Computed values

According to MACE-MPA-0+D3(BJ) (machine-learned potential), ordered Sr₃Si₀.₅Ge₀.₅O in No. 44 has a polycrystalline transverse sound velocity of 2.546 km/s and a Θ_D (elastic) of 289.7 K. According to GGA-PBEsol, ordered Mg₀.₂₅Cd₀.₇₅S in No. 156 (remark: doubtful) has a lattice thermal conductivity parallel to c (300 K) of 7.213 W/(m K). At the TASK level, InSbS₃ in No. 36 shows a CBM effective mass of 0.46 m₀. According to r²SCAN, Sr₂AgAuPSb in No. 8 (remark: doubtful) has a N(E) within ~0.4 eV of E_F of 0.106 states/eV per atom. According to r²SCAN, InB3P2Sb2 in C2 has a B-site bond length averaged over the 4 nearest neighbours of 2.191 Å. At the GGA-PBEsol level, Nb₈In in No. 69 shows a N(E) within ~0.2 eV of E_F of 0.975 states/eV per atom, a Voigt–Reuss–Hill shear modulus of 54.29 GPa, an isotropic Young's modulus in the Voigt–Reuss–Hill (VRH) scheme of 147.6 GPa, a Poisson's ratio (Voigt–Reuss–Hill average) of 0.359, a polycrystalline longitudinal sound velocity of 5.283 km/s and a polycrystalline transverse sound velocity of 2.476 km/s. According to N12, VGeSb in I4mm has a c13 of 77.56 GPa, a c33 of 203.1 GPa, a c44 of 90.39 GPa, a Poisson's ratio (Voigt–Reuss–Hill average) of 0.220, a polycrystalline longitudinal sound velocity of 5.461 km/s and a polycrystalline transverse sound velocity of 3.272 km/s. According to r²SCAN, ordered ZnS₀.₈Te₀.₂ in No. 160 has a softest optical mode frequency at q = 0 (negative if unstable) of 37.89 1/cm. According to PET-OMAD-S+D3(BJ) (machine-learned potential), rhombohedral ZnIn2S4 in R3m (+1% biaxial strain in the (0001) plane) has a softest optical mode frequency at q = 0 (negative if unstable) of 32.29 1/cm. According to GGA-PBEsol, Mg₃BeTe₄ in No. 215 has a mean high-frequency relative permittivity of 6.149, a n_avg (long-wavelength limit, mean over directions) of 2.480 and a Δn (n_e − n_o) of 0.000. According to GGA-PBEsol, Ga₂AlSb₃ in No. 119 (+3.6% axial strain along [100] at fixed cross-section) has an energy difference ΔE with respect to the unstrained lattice of 10.43 meV/atom and a uniaxial tensile stress (negative in compression) of 3.187 GPa. According to SCAN+rVV10, KCsLiVTe₄ in No. 82 has a volume of 38.0 A^3/atom.